We ran PBEsol on the (100) surface of Ca3Cu2Al7 (C2/m) (9.0 Å film) and found that its computed band gap is 0.0 eV.
We ran PBEsol on Pd on the Cu site ($\mathrm{Pd_{Cu}}$) in La$_3$Cu$_2$Zn$_7$ (C2/m) (sublattice concentration 1/6) and found that its substitution energy is -1.0 eV.
We ran AM05 on CoNiAs (P$\bar{6}$2m) and found that its density of states within about 0.2 eV of the Fermi level is 0.833 states/eV per atom.
When TiMnRhGe (F$\bar{4}$3m) is calculated with HSE06, the computed smallest direct gap is 1.530 eV and the hole mass (harmonic mean over directions) is 0.358 m_e.